Computed values

Calculations on Zr3Pt2CuIn2Sb (space group Amm2) with DFT-r2SCAN yield a formation energy from the elements of -0.70 eV per atom.
With DFT-HSE06, we obtain for CsH3SSe (space group Pnma, no. 62) a theoretical E_g^dir of 4.06 eV, a bandgap calculated with spin–orbit coupling (SOC) of 3.94 eV, a mass per unit volume of 2.80 g/cm3 and a ΔE vs. competing phases of -4 meV per atom.
With DFT-r2SCAN, we obtain for ZrRhCuS4 (space group P4122, no. 91) a formation energy from the elements of -1.08 eV per atom.
With DFT-HSE06, we obtain for Be3P2O8 (space group Fdd2, no. 43) a theoretical VBM–CBM gap of 8.39 eV.
Calculations on fcc Ir (space group Fm-3m) with DFT-PBEsol yield a ⟨γ⟩_Wulff of 2.83 J m-2, an equilibrium crystal shape (ECS) flatness of 1, an elongation of the equilibrium crystal shape of 1, a sphericity Ψ of the equilibrium particle shape of 0.91 and a formation energy E_f of 5 nm NPs of 0.326 eV per atom.
With r2SCAN+rVV10, we obtain for CuBS2 (space group P41212, no. 92) a mass per unit volume of 3.93 g/cm3, a ΔE vs. competing phases of 108 meV per atom and a cohesive energy of 4.50 eV per atom.
Calculations on hydrogen at an interstitial site (H(i)) in CaLiAs (space group Pnma, no. 62) with the study of a defect (r2SCAN+rVV10, against HSE06's band edges) yield a ΔH_f of the defect at E_F = E_VBM + E_g/2 in its most favorable growth limit of 1.10 eV.
Calculations on Sc2Hf3CN4 (space group I4/mmm) with DFT-r2SCAN yield a total magnetic moment per atom of 0.00 Bohr magnetons per atom.
With DFT-r2SCAN, we obtain for Cs2P2S6 (space group Immm, no. 71) a mass per unit volume of 2.74 g/cm3 and a cohesive energy of 3.42 eV per atom.
With DFT-r2SCAN, we obtain for EuZn7Ni8C32N32 (space group I222, no. 23) (remark: the magnetic order is undecided) a largest atom-resolved magnetic moment of 6.60 μB, a J_s of 0.06 T and an energy by which FM order is favored over the best competing order of 0.0 meV per magnetic atom.
With DFT-r2SCAN, we obtain for SnAu2SrS4 (space group C2221, no. 20) a total magnetic moment per atom of 0.00 Bohr magnetons per atom.
Calculations on In6CuRh5(0001) (space group P-3m1, no. 164) with r2SCAN+rVV10 yield a surface energy per unit area of 1.17 J m-2.